Computed values

r2SCAN+rVV10 run on bare Ru(0001), inhibitor layer of chlorotrimethylsilane (bound by SiMe3Cl → SiC3H8Cl* + ½ H2), 1.57 nm² cell, 0.6 molecules per nm² finished: vdW surface coverage fraction = 0.21, largest gap diameter = 9.1 Å, average layer height above the surface, taken at the molecules' uppermost atoms = 5.3 Å
r2SCAN+rVV10 run on amorphous Al2O3 with 7.2×10¹⁴ OH/cm², inhibitor layer of acetylacetone (enol) (bound by Hacac + OH* → C5H7O2* + H2O), lateral cell area 1.11 nm², 0.9 molecules per square nanometre (remark: one patch of a glass that a learned potential made; the slab has a lower form) finished: vdW surface coverage fraction = 0.31, largest gap diameter = 6.8 Å, average layer height above the surface, taken at the molecules' uppermost atoms = 3.4 Å
r2SCAN+rVV10 run on adsorbate-free (111) surface of CoSi2 whose outermost trilayer is Si-Co-Si, inhibitor layer of butanethiol (bound by BuSH → C4H9S* + H*), lateral cell area 1.10 nm², 0.9 molecules per square nanometre finished: vdW surface coverage fraction = 0.33, largest gap diameter = 6.3 Å, average layer height above the surface, taken at the molecules' uppermost atoms = 5.4 Å
r2SCAN+rVV10 run on bare Cu(100) surface, inhibitor layer of (dimethylamino)trimethylsilane (bound by SiMe3(NMe2) → SiC5H14N* + ½ H2), lateral cell area 1.01 nm², 1.0 molecules per square nanometre finished: vdW surface coverage fraction = 0.42, largest gap diameter = 6.2 Å, average layer height above the surface, taken at the molecules' uppermost atoms = 5.4 Å
r2SCAN+rVV10 run on O-covered TiN(111) (1 ML O in the sites the next N layer would occupy), 1/3 of the O carrying H, inhibitor layer of bis(dimethylamino)dimethylsilane (bound by SiMe2(NMe2)2 + H* → SiC4H12N* + C2H7N), lateral cell area 1.62 nm², 0.6 molecules per square nanometre (remark: sensitive to the site; some protons have moved; this layer may not form) finished: vdW surface coverage fraction = 0.27, largest gap diameter = 8.2 Å, average layer height above the surface, taken at the molecules' uppermost atoms = 3.9 Å
r2SCAN+rVV10 run on bare Mo(110) surface, inhibitor layer of FC6H4NH2 (bound by FC6H4NH2 → C6H5NF* + ½ H2), lateral cell area 1.54 nm², 0.7 molecules per square nanometre finished: vdW surface coverage fraction = 0.26, largest gap diameter = 8.4 Å, average layer height above the surface, taken at the molecules' uppermost atoms = 3.0 Å
r2SCAN+rVV10 run on methylated amorphous SiO2 with 2.8 Si-CH3/nm² and 1.4 OH/nm² (model of SiOCH), inhibitor layer of butyltrihydroxysilane (bound by Si(nBu)(OH)3 → SiC4H11O3* + H*, opening a bond of the surface), lateral cell area 1.45 nm², 0.7 molecules per square nanometre (remark: one patch of a glass that a learned potential made; the slab may have a lower form) finished: vdW surface coverage fraction = 0.28, largest gap diameter = 8.0 Å, average layer height above the surface, taken at the molecules' uppermost atoms = 3.0 Å
r2SCAN+rVV10 run on a-WO3 surface (4.1 OH nm⁻²) representing the native oxide of tungsten, inhibitor layer of ethanol (bound by EtOH + OH* → C2H5O* + H2O), lateral cell area 1.46 nm², 0.7 molecules per square nanometre (remark: one patch of a glass that a learned potential made; this layer may not form) finished: vdW surface coverage fraction = 0.13, largest gap diameter = 9.9 Å, average layer height above the surface, taken at the molecules' uppermost atoms = 1.3 Å
r2SCAN+rVV10 run on amorphous TiO2 with 4.1×10¹⁴ OH/cm², inhibitor layer of bis(dimethylamino)dimethylsilane (bound by SiMe2(NMe2)2 + H* → SiC4H12N* + C2H7N), lateral cell area 1.46 nm², 0.7 molecules per square nanometre (remark: one patch of a glass that a learned potential made) finished: vdW surface coverage fraction = 0.26, largest gap diameter = 7.9 Å, average layer height above the surface, taken at the molecules' uppermost atoms = 3.0 Å
r2SCAN+rVV10 run on a-Si3N4 slab terminated by NH2 (4.3 nm⁻²) and NH (4.3 nm⁻²), inhibitor layer of benzoic acid (bound by PhCOOH + NH2* → C7H5O2* + NH3), lateral cell area 1.16 nm², 0.9 molecules per square nanometre (remark: one patch of a glass that a learned potential made; the slab has a lower form) finished: vdW surface coverage fraction = 0.29, largest gap diameter = 8.1 Å, average layer height above the surface, taken at the molecules' uppermost atoms = 4.6 Å
r2SCAN+rVV10 run on disordered RuO2 layer on Ru(0001), with 3.8 OH per nm² (a model of ruthenium's native oxide), inhibitor layer of aniline (bound by aniline + OH* → C6H6N* + H2O), 1.57 nm² cell, 0.6 molecules per nm² (remark: one patch of a glass that a learned potential made; sensitive to the site) finished: vdW surface coverage fraction = 0.13, largest gap diameter = 10.3 Å, average layer height above the surface, taken at the molecules' uppermost atoms = 5.0 Å
r2SCAN+rVV10 run on bare Co(0001) surface, inhibitor layer of (dimethylamino)trimethylsilane (bound by SiMe3(NMe2) → SiC5H14N* + ½ H2), lateral cell area 1.47 nm², 0.7 molecules per square nanometre finished: vdW surface coverage fraction = 0.28, largest gap diameter = 7.5 Å, average layer height above the surface, taken at the molecules' uppermost atoms = 5.9 Å